Simulation summary

crystal & space group & system & theory & remark & result \\
\hline
LaOH & No. 216 & F substitutional on O, 1 of 8 replaced & mBJ & doubtful & net magnetic moment of the simulation cell (spin only) 1 Bohr magnetons \\
Pt$_2$MnSe$_6$ & - & neutral Se-site vacancy (next to 1 Mn and 2 Pt) in a sheet, calculated in a cell of 27 atoms & DFT-PBEsol & doubtful & net magnetic moment of the simulation cell (spin only) 9 Bohr magnetons \\
elpasolite-type FeLiK$_2$F$_6$ & - & neutral K-site vacancy, calculated in a cell of 30 atoms & DFT-r2SCAN & - & net magnetic moment of the simulation cell (spin only) 14 Bohr magnetons; largest atomic spin magnetic moment 4.112 Bohr magnetons \\
CdCu$_2$SiSe$_4$ & No. 31 & Te substitutional on Cu, 1 of 8 replaced & DFT-PBEsol & - & net magnetic moment of the simulation cell (spin only) 0.983 Bohr magnetons; largest atomic spin magnetic moment 0.229 Bohr magnetons \\
Ca2VMnO7 & Cm & neutral O vacancy (site 4 of 5), 33-atom cell & r2SCAN+rVV10 & - & net magnetic moment of the simulation cell (spin only) 8 Bohr magnetons; largest atomic spin magnetic moment 2.364 Bohr magnetons \\
CdIn2SnO6 & R3 & neutral Cd-on-In antisite (site 2 of 2), 30-atom cell & DFT-r2SCAN & - & net magnetic moment of the simulation cell (spin only) 1 Bohr magnetons; largest atomic spin magnetic moment 0.149 Bohr magnetons \\
KScTl2I6 & R3 & substitutional Te on the I site (Te(I)) (site 1 of 2), 1 in 18 & DFT-r2SCAN & - & net magnetic moment of the simulation cell (spin only) 1 Bohr magnetons; largest atomic spin magnetic moment 0.438 Bohr magnetons \\
PtRuBaO$_6$ & No. 149 & neutral Cu interstitial, calculated in a cell of 27 atoms & HISS & - & net magnetic moment of the simulation cell (spin only) 9 Bohr magnetons; largest atomic spin magnetic moment 1.858 Bohr magnetons \\
MgMnCr4Se8 & F-43m & neutral Mg interstitial, 28-atom cell & LDA+U & - & net magnetic moment of the simulation cell (spin only) 36 Bohr magnetons; largest atomic spin magnetic moment 4.403 Bohr magnetons \\
stannite copper cadmium germanium selenide & - & Bi substitutional on Cd, 1 of 5 replaced & DFT (LDA) & doubtful: the moment doesn't fit the electron count, so bands are partly filled on this k-mesh & net magnetic moment of the simulation cell (spin only) 0.624 Bohr magnetons; largest atomic spin magnetic moment 0.181 Bohr magnetons \\
Fe$_3$ZrGe$_2$ & No. 194 & neutral Fe-site vacancy (14-fold site), calculated in a cell of 36 atoms & DFT-PBEsol & doubtful & net magnetic moment of the simulation cell (spin only) 22.27 Bohr magnetons \\
L12 SnPt$_3$ & - & Co substitutional on Pt, 1 of 24 replaced & DFT-HSE06 & doubtful & net magnetic moment of the simulation cell (spin only) 2.752 Bohr magnetons \\
Ga$_2$In$_5$AsSb$_6$ & No. 8 & neutral Ga-site vacancy (next to 1 As and 3 Sb), calculated in a cell of 42 atoms & DFT-PBEsol & doubtful: the moment doesn't fit the electron count, so bands are partly filled on this k-mesh & net magnetic moment of the simulation cell (spin only) 0.848 Bohr magnetons; largest atomic spin magnetic moment 0.117 Bohr magnetons \\
MnFrBr$_3$ & No. 194 & S substitutional on Br, 1 of 18 replaced & DFT-r2SCAN & not the ground state & net magnetic moment of the simulation cell (spin only) 29 Bohr magnetons; largest atomic spin magnetic moment 4.596 Bohr magnetons \\
CaZrV2O8 & I-4m2 & Ti substituting for V (site 1 of 2), 1 in 6 & DFT-r2SCAN & - & net magnetic moment of the simulation cell (spin only) 1 Bohr magnetons; largest atomic spin magnetic moment 0.132 Bohr magnetons \\
NaVF4 & P21/c & Cl substituting for F (site 3 of 4), 1 in 32 & DFT-r2SCAN & - & net magnetic moment of the simulation cell (spin only) 16 Bohr magnetons; largest atomic spin magnetic moment 1.632 Bohr magnetons \\